DFT results

| formula | symmetry | functional | result |
|---|---|---|---|
| Pt₉Hf₂Sb | P4/mmm | DFT (r2SCAN) | interband imaginary permittivity ε″ at 3 eV 26; interband imaginary permittivity ε″ at 5 eV 9.9 |
| GeSiTe₃ | P3̄1m | r2SCAN+rVV10 | interband imaginary permittivity ε″ at 3 eV 19; interband imaginary permittivity ε″ at 5 eV 11 |
| Zn₂Ag₂SrBa | P3̄m1 | DFT (r2SCAN) | interband imaginary permittivity ε″ at 3 eV 3.1; interband imaginary permittivity ε″ at 5 eV 3.0 |
| Sr3MgZn8 | R3m | DFT (r2SCAN) | interband imaginary permittivity ε″ at 3 eV 6.8; interband imaginary permittivity ε″ at 5 eV 3.3 |
| Pd₂Sr₃Ge₄ | C2/m | DFT (r2SCAN) | interband imaginary permittivity ε″ at 3 eV 10; interband imaginary permittivity ε″ at 5 eV 5.2 |
| Mo₂W₅Nb | I4/mmm | DFT (r2SCAN) | interband imaginary permittivity ε″ at 3 eV 22; interband imaginary permittivity ε″ at 5 eV 23 |
| GaInAu₃Sb | P2₁/m | DFT (r2SCAN) | interband imaginary permittivity ε″ at 3 eV 9.4; interband imaginary permittivity ε″ at 5 eV 4.5 |
| Sn5Se4S | I4/mmm | r2SCAN+rVV10 | interband imaginary permittivity ε″ at 3 eV 18; interband imaginary permittivity ε″ at 5 eV 4.5 |
| AuRuLa₂ | P4/mmm | DFT (r2SCAN) | interband imaginary permittivity ε″ at 0.5 eV 45; interband imaginary permittivity ε″ at 0.75 eV 29; interband imaginary permittivity ε″ at 1 eV 25; interband imaginary permittivity ε″ at 1.25 eV 23; interband imaginary permittivity ε″ at 1.5 eV 21; interband imaginary permittivity ε″ at 2 eV 23 |
| Rh₆ZrGe₄ | P6̄m2 | DFT (r2SCAN) | interband imaginary permittivity ε″ at 3 eV 16; interband imaginary permittivity ε″ at 5 eV 10 |
| Al₃RuLa | P6₃/mmc | DFT (r2SCAN) | interband imaginary permittivity ε″ at 0.5 eV 31; interband imaginary permittivity ε″ at 0.75 eV 35; interband imaginary permittivity ε″ at 1 eV 26; interband imaginary permittivity ε″ at 1.25 eV 31; interband imaginary permittivity ε″ at 1.5 eV 23; interband imaginary permittivity ε″ at 2 eV 18 |
| Sr4SnSi3 | Pmm2 | DFT (r2SCAN) | interband imaginary permittivity ε″ at 3 eV 13; interband imaginary permittivity ε″ at 5 eV 5.9 |
| RhCuSr₂O₆ | I4/m | DFT (r2SCAN) | interband imaginary permittivity ε″ at 3 eV 4.4; interband imaginary permittivity ε″ at 5 eV 2.1 |
| CuMn₃Ti₄ | Pmmm | DFT (r2SCAN) | interband imaginary permittivity ε″ at 3 eV 15; interband imaginary permittivity ε″ at 5 eV 9.4 |
| IrNi₄Sc | F4̄3m | DFT (r2SCAN) | interband imaginary permittivity ε″ at 0.5 eV 70; interband imaginary permittivity ε″ at 0.75 eV 75; interband imaginary permittivity ε″ at 1 eV 57; interband imaginary permittivity ε″ at 1.25 eV 45; interband imaginary permittivity ε″ at 1.5 eV 42; interband imaginary permittivity ε″ at 2 eV 23 |
| InMg₃Sc | R3m | DFT (r2SCAN) | interband imaginary permittivity ε″ at 0.5 eV 105; interband imaginary permittivity ε″ at 0.75 eV 48; interband imaginary permittivity ε″ at 1 eV 33; interband imaginary permittivity ε″ at 1.25 eV 37; interband imaginary permittivity ε″ at 1.5 eV 27; interband imaginary permittivity ε″ at 2 eV 22 |